## GaN, molybdenum interstitial defect, charge +3, spin 3/2, about Cs symmetry, nucleus: Ga with 4 N at 1.81 to 2.07 Å and 1 Mo at 2.44 Å, 2.44 Å from the atom with the most spin, mean of 2 alike
HSE results
quadrupole coupling eQVzz/h of ⁶⁹Ga: -65.0 MHz
field-gradient asymmetry η: 0.19
net spin on the atom (in its Voronoi cell): 0.028 electrons
net s spin on the atom (in its PAW sphere): -0.005 electrons
net d spin on the atom (in its PAW sphere): 0.018 electrons